Calculated properties

Task: estimate the r2SCAN shifted to the HSE06 gap result for MoSeBr (F-43m, #216).
Answer: refractive index at long wavelengths 3.05, electronic permittivity 9.33, refractive index at 589 nm 3.65, onset of direct absorption at 1 per μm 1.99 eV, computed onset above band gap 0.30 eV and onset of direct absorption at 10 per μm 2.33 eV

Task: estimate the r2SCAN meta-GGA result for In4CoCa (Pmma, #51).
Answer: elastic constant (C11) 113 GPa, elastic constant (C12) 37.6 GPa, elastic constant (C13) 32.9 GPa, elastic constant (C22) 89.6 GPa, elastic constant (C23) 38.2 GPa and elastic constant (C33) 95.4 GPa

Task: estimate the r2SCAN+rVV10 shifted to the HSE06 gap result for AlAgCs2Cl6 (P-3m1, #164).
Answer: refractive index at 589 nm (across c) 1.75 and refractive index at 589 nm (along c) 1.78

Task: estimate the r2SCAN meta-GGA result for Pt9VMg2 (P4/mmm, #123).
Answer: sizes of spin moments (with spin-orbit coupling, V) 1.04 μB